First-principles data

Formula & Functional & Remark & Result & lab value \\
\hline
film of Ru₂B₃ on Ge(111) & r²SCAN with HSE06 band edges & this method failed its lab check & φ_Bn 0.73 eV; φ_Bp -0.07 eV & - \\
a-Ga₀.₆Sr₀.₄O₁.₃/4H-SiC & r²SCAN with hybrid band edges & a learned potential made the glass; this method failed a lab check: barrier for electrons & CBM of the insulator relative to the semiconductor -0.522 eV & - \\
Ag(111)/LiCl(001) stack & r²SCAN+rVV10 & this method failed a lab check: a work of adhesion's change between two substrates & ideal work of separation (W_sep) 0.37 J/m^2; W_ad (capped at 2γ_metal) 0.37 J/m^2; Young contact angle θ_Y 135 ° & - \\
trigonal HfS₂(0001) with a cubic LaCd(111) overlayer & r²SCAN+rVV10 & this method failed a lab check: work of separation & separation work 1.50 J/m^2 & - \\
film of Zr on AlGaSb₂(001) & r2SCAN meta-GGA & - & interface energy per unit area -0.56 J/m^2 & - \\
film of Nb₃Ir on Ge(110) & r²SCAN with HSE06 band edges & this method failed its lab check & φ_Bn 0.58 eV; φ_Bp 0.07 eV & - \\
Sn(100)/Sn-terminated Zr₂SnC(0001) stack & r²SCAN+rVV10 & - & ideal work of separation (W_sep) 1.47 J/m^2; W_ad (capped at 2γ_metal) 1.19 J/m^2; Young contact angle θ_Y 0 °; interfacial distance 2.96 Å & - \\
SiO₂(110) [I4̄2d] with an orthorhombic InGaN₂(010) [wurtzite (10-10)] overlayer & r²SCAN+rVV10 & - & shortest interatomic distance across the interface 1.73 Å & - \\
a-La₀.₅Ti₀.₅O₁.₀₇N₀.₄₆/GaN & r²SCAN with hybrid band edges & a learned potential made the glass; this method failed a lab check: barrier for electrons & CBM of the insulator relative to the semiconductor 0.811 eV & - \\
hexagonal Mg(0001) with a hexagonal Pt₂B(101̄0) overlayer & r²SCAN+rVV10 & - & separation work 2.98 J/m^2; shortest interatomic distance across the interface 2.53 Å; contact potential difference Φ(film) − Φ(substrate) 1.45 eV & - \\
β-Al0.75Ga1.25O3/β-Al0.5Ga1.5O3 on β-Al1.5Ga0.5O3(−201) & a dielectric-dependent hybrid + SOC & - & CBM of the second layer relative to the first layer -0.256 eV; theoretical energy gap of the first layer 6.102 eV; theoretical energy gap of the second layer 5.748 eV & - \\
film of cubic GaN(111)B on SiC(111)A [F4̄3m], coincidence cell 4 & HSE06 hybrid DFT & not checked against measurements & VBM of the film relative to the substrate -1.43 eV; CBM of the film relative to the substrate -0.63 eV & the interface of SiC with GaN: valence band offset = 1.02 eV (in size, on 6H-SiC, type-II), conduction band offset = 0.62 eV (in size, on 6H-SiC, type-II) \\
Cu₃Au(111)/rutile-type GeO₂(100) stack & r²SCAN+rVV10 & this method failed a lab check: a work of adhesion's change between two substrates & ideal work of separation (W_sep) 0.68 J/m^2; W_ad (capped at 2γ_metal) 0.68 J/m^2; Young contact angle θ_Y 126 ° & - \\
Pd2Ga on Si(111) & r²SCAN with HSE06 band edges & this method failed its lab check & φ_Bn 0.61 eV; φ_Bp 0.51 eV & - \\
Mn3Ta on amorphous Al2O3 & r²SCAN with HSE06 band edges & a learned potential made the glass; doubtful & φ_Bp 4.521 eV & - \\
MoTeS on PtSSe & r²SCAN+rVV10 with HSE06 band edges & - & CBM of the top layer relative to the bottom layer -0.746 eV & - \\